First-principles data

[r²SCAN] (11-20) GaInZn4O7 surface [P6_3/mmc]: surface energy γ = 1.2 J m-2
[r²SCAN] (100) Hf3Si2 surface [P4/mbm]: surface energy γ = 2.3 J m-2
[r²SCAN] (110) Pt4Rh5 surface [I4/mmm]: surface energy γ = 2.3 J m-2
[r²SCAN] (001) RuSc3C4 surface [Immm]: surface energy γ = 1.9 J m-2
[r2SCAN+rVV10] gittinsite (ZrCaSi2O7), (20-1)-oriented surface (remark: may be polar): surface energy γ = 2.0 J m-2
[r²SCAN] (11-20) Cs2BaTe2O6 surface [R-3m]: surface energy γ = 0.1 J m-2
[r2SCAN+rVV10] (001) AlInSb2 surface [P-4m2]: surface energy γ = 0.8 J m-2
[r²SCAN] (010) Sc4O4SeS2 surface [Pc]: surface energy γ = 1.4 J m-2
[r²SCAN] (100) FeLaSrO4 surface [I4mm]: surface energy γ = 1.1 J m-2
[r2SCAN+rVV10] (11-20) Bi3Ba5 surface [P6_3/mcm]: surface energy γ = 0.6 J m-2
[r²SCAN] (001) TaMgLaCaO6 surface [Pc]: surface energy γ = 1.4 J m-2
[r²SCAN] (10-12) Ca2RaO3 surface [P-3m1]: surface energy γ = 0.4 J m-2